Calculated properties

formula  symmetry  case  functional  result
Zn2SiO4 phase IV  -  aluminum dopant on a silicon site (Al_{Si})  the study of a defect (r²SCAN, against HSE06's band edges, with one trapped carrier's self-interaction removed)  defect formation energy at mid-gap under the most favorable growth conditions 1.60 eV
Cu2InGaTe2Se2  C2  interstitial Be  the study of a defect (r²SCAN+rVV10, against HSE06's band edges)  defect formation energy at mid-gap under the most favorable growth conditions 2.76 eV; ΔEf of the interstitial (EF at mid-gap, μ of the pure element) 1.76 eV
wurtzite GaN  P63mc  Ni on Ga's site  the study of a defect (r²SCAN, against HSE06's band edges)  defect formation energy at mid-gap under the most favorable growth conditions 3.26 eV
Bi3Te2S  P-3m1  copper interstitial defect (Cu_{i})  the study of a defect (r²SCAN+rVV10, against HSE06's band edges)  defect formation energy at mid-gap under the most favorable growth conditions 0.10 eV; ΔEf of the interstitial (EF at mid-gap, μ of the pure element) 0.10 eV